transition-state theory on ωB97M-V//r2SCAN+rVV10 run on α-cristobalite SiO2(101) slab with 4.9 Si-H terminations per nm² of surface, Mo(CO)6 adsorbed, 1.63 nm² cell, gas at 10 Pa (remark: not checked against measurements) finished: log10 of the equilibrium site occupancy (fraction of sites) by the intact molecule at 250 °C, neglecting reactions = -9.1
transition-state theory on optB88-vdW//r2SCAN+rVV10 run on clean (110) facet of W, reaction MoO2Br2 → MoO2Br* + Br* at a full inhibitor layer of bis(dimethylamino)dimethylsilane (bound by SiMe2(NMe2)2 → SiC4H12N* + C2H6N*; 1.3 per nm²), 1.48 nm² cell, gas at 10 Pa (remark: not checked against measurements; a lower path may exist; from a constrained structure, not a true saddle; the inhibitors move aside, over an unknown barrier; the top may be a constrained point on the way into the layer; with estimated vibrations) finished: log k (base 10, k in s⁻¹) for the surface reaction from the adsorbed state at 400 °C = 9.8
transition-state theory on ωB97M-V//r2SCAN+rVV10 run on amorphous HfO2 with 6.7 OH per 100 Å² of surface, reaction O-[C8H11O2Si]* + HfCp(NMe2)3 → O-Hf(C5H5)(NMe2)2* + [C8H11O2Si]NMe2* (HfCp(NMe2)3 = (cyclopentadienyl)tris(dimethylamido)hafnium) at a full inhibitor layer of trimethoxy(phenyl)silane (bound by SiPh(OMe)3 + H* → SiC8H11O2* + CH4O; 2.5 per nm²), less one molecule per cell,, 1.19 nm² cell, gas at 10 Pa (remark: not checked against measurements; an unconfirmed saddle; one patch of a glass that a learned potential made; other bonds change too; the reference layer relaxed to a lower form; with estimated vibrations) finished: log k (base 10, k in s⁻¹) for the surface reaction from the adsorbed state at 250 °C = -7.0
HSE06-D3(BJ)//r2SCAN+rVV10 run on amorphous Si3N4 with surface densities of 4.3 NH2 and 4.3 NH per nm², tetrakis(dimethylamido)hafnium adsorbed on a full inhibitor layer of phenol (bound by phenol → C6H5O* + H*; 1.7 per nm²), 1.16 nm² cell (remark: not checked against measurements; one patch of a glass that a learned potential made; the slab has a lower form) finished: energy change on adsorption of the intact molecule (negative if bound) = -1.24 eV
transition-state theory on r2SCAN+rVV10 run on clean (111) facet of Cu, HfCl4 adsorbed on a full inhibitor layer of acetic acid (bound by AcOH → C2H3O2* + ½ H2; 6.7 per nm²), 1.48 nm² cell (remark: not checked against measurements; the inhibitors move aside, over an unknown barrier; with estimated vibrations) finished: log10 of the pre-exponential for desorption of the adsorbed molecule without reaction, in s⁻¹, at 250 °C = 16.8, log10 of the molecular desorption rate constant in s⁻¹ at 250 °C = 7.3, log10 of the molecular desorption rate constant in s⁻¹ at 350 °C = 8.8
optB88-vdW//r2SCAN+rVV10 run on clean TiN(100) surface, reaction ZrCp(NMe2)3 → Zr(NMe2)3* + C5H5* (ZrCp(NMe2)3 = (cyclopentadienyl)tris(dimethylamido)zirconium), 1.16 nm² cell (remark: r2SCAN+rVV10 missed its lab check on barriers; from a constrained structure, not a true saddle) finished: energy of the transition state with respect to the separated reactants = -1.17 eV
transition-state theory on optB88-vdW//r2SCAN+rVV10 run on bare Ru(0001), reaction [C4H9S]* + Ru(acac)3 → acac* + [C4H9S]Ru(acac)2 (Ru(acac)3 = tris(acetylacetonato)ruthenium) at a full inhibitor layer of butanethiol (bound by BuSH → C4H9S* + ½ H2; 5.7 per nm²), less one molecule per cell,, 1.57 nm² cell, gas at 10 Pa (remark: not checked against measurements; a structure isn't fully relaxed; a surface atom is drawn up, over an unknown barrier; from a constrained structure, not a true saddle; with estimated vibrations) finished: log k (base 10, k in s⁻¹) for the surface reaction from the adsorbed state at 250 °C = -50.3
transition-state theory on rev-vdW-DF2//r2SCAN+rVV10 run on bare Co(0001), reaction Co(CO)3(NO) → O* + C3CoNO3*, 0.84 nm² cell, gas at 10 Pa (remark: this method missed its lab check on sticking probabilities; with estimated vibrations) finished: Arrhenius activation energy for reaction from the adsorbed state (250 °C) = 0.56 eV, log k (base 10, k in s⁻¹) for the surface reaction from the adsorbed state at 250 °C = 7.4, decadic logarithm of the reverse reaction rate constant, k in s⁻¹, at 250 °C = -10.0, log10 of the reaction probability per surface collision at 250 °C = 0.0